According to DFT (LDA), As substituting for Te (site 1 of 2) in Cd3Hg3S4Te2 [P3m1] (1 in 6) (remark: doubtful) has a net μ_spin per cell of 0.112 μB and a maximum local spin moment of 0.035 μB. At the DFT-HSE06 level, BaSrSn3O8 [Cm] shows a calculated band gap of 3.85 eV. According to DFT-HSE06, In3Sc2Y2N7 [No. 12] has a calculated widest band gap in the vicinity of the Fermi level of 1.546 eV and a calculated energy separation between the highest filled and lowest empty states of 1.546 eV. At the DFT-HSE06 level, the neutral Zn vacancy (next to 3 Sn) in BaSrZn2SiSn [No. 156] (periodic cell with 24 atoms) shows a DOS within ~0.4 eV of EF of 0.209 states/eV per atom. According to HSE06+D3, a freestanding sheet of Sb2SSe2 [No. 160] (number of layers: 3) has an average nearest-neighbor distance of 2.763 Å, an out-of-plane distance between the outermost atoms of 26.07 Å and an average layer-to-layer distance of 9.681 Å. According to HISS+SOC, a (010)-oriented surface of TaMg2N3 [No. 12] (9.2 Å slab) has a calculated band gap of 1.96 eV. According to HISS, Cr2Zr3N5 [No. 12] has a maximum local spin moment of 2.908 μB. According to SCAN, the neutral Cd vacancy (site 6 of 6) in Cd6MgSe6Te [No. 160] (42 atoms per supercell, pure elements as reference) (remark: doubtful: it includes the strain energy of another functional's geometry) has a formation energy of 3.83 eV. At the DFT-HSE06 level, PtHfGe [No. 62] (remark: doubtful: it includes the strain energy of another functional's geometry) shows a ΔEf of -1.08 eV atom⁻¹. At the DFT-r2SCAN level, a (11-20)-oriented surface of Al2NiSr [No. 160] (6.3 Å slab) shows a workfunction of 3.30 eV. According to PET-OMAD-S (machine-learned potential), a Si dopant on a C site in Hf2MgC [No. 160] (substituted fraction x = 1/7) has a substitutional energy of 2.51 eV. At the WC level, a (110)-cut slab of CrMo (with a thickness of about 10 Å) shows a DOS within ~0.2 eV of EF of 0.968 states/eV per atom. According to DFT-HSE06, Ga2Co4Mn2C [No. 139] has a DOS within ~0.2 eV of EF of 0.162 states/eV per atom, a spin polarization ratio near the Fermi energy of 83.57 % and a maximum local spin moment of 3.096 μB. According to DFT-HSE06, a (10-10)-oriented surface of Co3Ti2Si [No. 194] (4.1 Å slab) has a calculated band gap of 0.00 eV. At the r2SCAN+rVV10 level, a (101)-oriented surface of CuAg4 [No. 123] (8.4 Å slab) shows a workfunction of 4.32 eV. According to MACE-MPA-0 (machine-learned potential), IrZn2Ge [P63/mmc] has a K0 of 139 GPa.